optB88-vdW//rev-vdW-DF2 run on *SiFI2 → *SiFI + *I on t-WSi2(112) (tetragonal phase, Si-terminated) (remark: the same calculation in rev-vdW-DF2 missed its lab check; the surface itself rearranges) finished: activation barrier relative to the adsorbed reactant = 0.01 eV
RPBE//rev-vdW-DF2 run on reaction cyclo[CH(SiH2)CHCHCHCH]* → cyclo[CH(SiH)CHCHCHCH]* + H* on Si-terminated TiSi(210) (axes b < c < a) finished: activation barrier relative to the adsorbed reactant = 0.32 eV